Computed values

According to DFT-HSE06, a (001) slab of perovskite LaInO3 (top layer O, then 2 O and La, from the bulk band edges) has an IP of 6.1 eV.

At the r2SCAN with HSE06 band edges level, the O vacancy (Vac_O) in brannerite-type MgV2O6 (Wyck. 4i, x/a = 0.35, y/b = 0, z/c = 0.89) (remark: further charges may be stable) shows a zero-phonon line (ZPL) for hole capture at q = +1 of 2.44 eV, a relaxation energy E_rel (hole capture, initial charge +1) of 0.59 eV, a mean energy of the phonons coupled to hole capture by a centre of charge +1 of 93 meV, a S (Huang–Rhys, lower bound) for h⁺ capture at q = +1 of 6.3, a classical barrier ΔEb for non-radiative hole capture in the +1 charge state of 1.45 eV and a PL peak position for radiative hole capture by the +1 charge state of 1.85 eV.

At the r2SCAN+rVV10 level, Sr(ClO4)2·4H2O (P-1) shows an enthalpy of formation of -0.9 eV per atom. When Sr(ClO4)2(H2O)4 (phase not stated) is measured, the formation enthalpy is -1962.3 kJ/mol (298 K).

At the DD-RSH-CAM level, N on In's site in InGa3N4 (P3m1) shows a (2+/+) double donor level above the valence band of 0.65 eV, a (2+/+) double donor level below the conduction band of 1.44 eV, a (+/0) donor level above the valence band of 1.76 eV and a (+/0) donor level below the conduction band of 0.33 eV.

At the RPA+ on r2SCAN's orbitals level, diffusion of interstitial Fe in monoclinic ZrO2 (q=+3, unpaired electrons: 3) (remark: If the spin changes on the way, to 5 unpaired electrons, the barrier in r2SCAN could be as low as 2.87 eV; If the spin changes on the way, to 5 unpaired electrons, the barrier in HSE06 could be as low as 2.59 eV; this method missed its lab check) shows a [1 0 1] migration barrier of 3.10 eV.

According to r2SCAN+rVV10, the (001) surface of ScPS4 (P-1) (ending in S over S and S) has a theoretical Eg(surface) of 1.99 eV.

At the r2SCAN with HSE06 band edges level, H at an interstitial site (H_i) in LaCuHf2N4 (Cmcm) (optimal growth conditions for forming the defect) shows a defect formation energy E^f for a mid-gap Fermi level of 0.83 eV.

At the r2SCAN with HSE06 band edges level, Li substituting for Mg (LiMg) in SrMg2S3 (P-3m1) (remark: further charges may be stable) shows a 0–0 transition energy for electron capture starting from charge state 0 of 3.05 eV, a Franck–Condon shift for electron capture at charge 0 of 0.75 eV, an average vibrational quantum for electron capture by a centre of charge 0 of 34 meV, a Huang–Rhys factor S (lower bound, electron capture, q = 0) of 22.0, a classical barrier for nonradiative electron capture in the 0 charge state of 1.76 eV and a luminescence band maximum for radiative capture of an electron by the defect with charge 0 of 2.30 eV.